- BiSbI$_6$ (P312, no. 149), atomically thin sheet, 2 ML: PBE+D3(BJ) ionization potential (IP) 6.11 eV
- CdHgSSe (P3m1), neutral Li interstitial, 36-atom cell, from the pure elements: DFT-r2SCAN formation energy -0.99 eV
- Ti3Cr3C2N4 (P3m1): MACE-MPA-0 (machine-learned potential) heat of formation -0.89 eV atom⁻¹
- HgZnS$_2$(10$\bar{1}$0) surface (P6$_3$mc, no. 186), thickness t = 3.4 Å: DFT-HSE06 theoretical energy band gap 2.36 eV
- FeCoPt$_2$(110) surface (Pmmm, no. 47), thickness t = 6.5 Å: DFT-PBEsol average nearest-neighbour interatomic distance 2.580 Å, distance between the top and bottom atomic planes of the slab 4.268 Å, minimum interatomic distance 2.566 Å
- ScIn$_2$GaO$_6$ (R3, no. 146): DFT (LDA) average electron effective mass 0.29 mₑ
- In$_2$GaAlO$_4$ (P$\bar{3}$m1, no. 164), neutral point defect Al$_\text{i}$, 32-atom supercell, elemental reference states: MACE-MPA-0 (machine-learned potential) formation energy -0.23 eV
- Al$_5$P$_2$As$_2$Sb(010) surface (Imm2, no. 44), thickness t = 6.0 Å: DFT-HSE06 ionization potential (IP) 5.27 eV
- wurtzite InSb(11$\bar{2}$0) surface (P6$_3$mc, no. 186), thickness t = 4.7 Å: SevenNet-0 (machine-learned potential) surface energy σ 0.27 J/m²
- GeCr$_2$SiTe$_6$ (R3, no. 146): rVV10 theoretical largest eigenvalue gap in the neighborhood of the Fermi level 0.361 eV, theoretical energy separation between the highest filled and lowest empty states 0.361 eV
- Mg$_4$Te$_3$S (Pm$\bar{3}$m, no. 221): PET-OMAD-S (machine-learned potential) heat of formation -0.91 eV atom⁻¹
- HfSSe (C2/m, no. 12), atomically thin sheet, 3 ML: HSE06@PBE theoretical energy band gap 1.26 eV
- AuSbTe$_2$(11$\bar{2}$0) surface (R3m, no. 160), thickness t = 6.2 Å: DFT-PBE work function φ 4.54 eV
- Ge$_3$C (P3m1, no. 156): DFT-PBEsol heat of formation 0.57 eV atom⁻¹
- In2GaAl2Sb5 (R3m), (11-20) surface, 4.5 Å film: DFT-PBE surface energy σ 0.35 J/m²
- As$_2$Te$_3$, atomically thin sheet: RPBE+D3 ionization potential (IP) 4.34 eV